Computed values

Task: estimate the r2SCAN on r2SCAN+rVV10 geometries result for a surface Si atom (bonded to 3 Si and 2 Ti, and to O of the adsorbate; 0.6 Å above the adsorbate-free surface's top heavy atom) beside intact adsorbed RuO4 on bare, unpassivated (001) surface of the C54 polymorph of TiSi2 (at a coverage of 0.64/nm²) (remark: the thin slab distorts; the surface is metastable, as it has a lower form; partly dissociated, with a bond stretched by over 18%; at best metastable, as a reacted form is lower; a bond of the surface opens).
Answer: Bader charge of Si (ground state) 0.52 e and Bader charge of Si (with the core hole, counting its charge) -0.06 e